{"compound": "(010) AgCa₆Pd₅ surface", "space_group": "No. 65", "system": "film 14.9 angstroms in thickness", "method": "HSE", "remark": "doubtful", "density of states within about 0.2 eV of the Fermi level [states/eV per atom]": 0.299}
{"compound": "Pb₄S₄SeSn", "space_group": "No. 5", "system": "point defect In_Sn, 1 in every 5 substituted", "method": "HSE", "remark": "doubtful: the cells may differ in a second way, such as a distortion that only some of them made, so their differences needn't come from the stated change", "computed widest gap near the Fermi level [eV]": 0.759}
{"compound": "β-Ga2Se3", "space_group": "Cc", "system": "Cu substituting for Ga (site 2 of 2), 1 in 12", "method": "r²SCAN+rVV10", "remark": "doubtful", "net spin moment of the cell [μB]": 0.111, "largest spin moment on one atom [μB]": 0.110}
{"compound": "RhAsP", "space_group": "P21/c", "system": "(001) surface, 8.2 Å film", "method": "TASK", "work function [eV]": 4.76}
{"compound": "(100) H₂Sr₂Te surface", "space_group": "No. 139", "system": "film 12.3 angstroms in thickness", "method": "N12-SX", "electron affinity [eV]": 1.63}
{"compound": "Al₇BSb₈", "space_group": "No. 44", "method": "LAK", "mean electron mass [electron masses]": 0.20}
{"compound": "In3GaSe4", "space_group": "Pm-3m", "method": "GGA-PBEsol", "remark": "doubtful", "elastic Debye temperature [K]": 223.7}
{"compound": "SnSi3O8", "space_group": "P3", "method": "r²SCAN", "mean electron mass [electron masses]": 0.75}
{"compound": "AlLiPdZr", "space_group": "No. 216", "system": "point defect Y_Zr, 1 in every 8 substituted", "method": "GGA-PBEsol", "substitution energy [eV]": 0.41}
{"compound": "HgMgS₂", "space_group": "No. 166", "method": "GGA-PBEsol", "volume [Å³ per atom]": 23.9}
{"compound": "(110) AuInSb surface", "space_group": "No. 216", "system": "film 7.1 angstroms in thickness", "method": "PET-OMat-S (machine-learned potential)", "surface energy [J/m²]": 0.31}
{"compound": "HgInPSe", "space_group": "No. 160", "system": "point defect Ga_In, doped with 25% gallium", "method": "HSE", "lattice constant a [Å]": 4.186, "lattice constant c [Å]": 20.98, "mean distance from the doped site to its 4 nearest neighbours [Å]": 2.448, "change in volume per atom [%]": -2.934}
{"compound": "TbPd2Sn", "space_group": "Fm-3m", "system": "(110) surface, 4.7 Å film", "method": "PBEsol+DMFT", "remark": "4f levels left out", "computed band gap [eV]": 0.00}
{"compound": "(101) Au₃V surface", "space_group": "No. 129", "system": "film 9.1 angstroms in thickness", "method": "LDA", "density of states within about 0.2 eV of the Fermi level [states/eV per atom]": 0.648}
{"compound": "GaNbO4", "space_group": "C2/m", "system": "Zn substituting for Ga, 25% Zn", "method": "r²SCAN", "net spin moment of the cell [μB]": 1, "largest spin moment on one atom [μB]": 0.258}
{"compound": "AgAs₂Na₅", "space_group": "No. 12", "method": "M06-HF", "onset of strong absorption (10 per μm) [eV]": 5.486, "reflectance at 589 nm [%]": 13.12, "refractive index at 589 nm": 2.136, "extinction coefficient at 589 nm": 0.000, "refractive index at 193 nm": 2.913, "extinction coefficient at 193 nm": 1.294}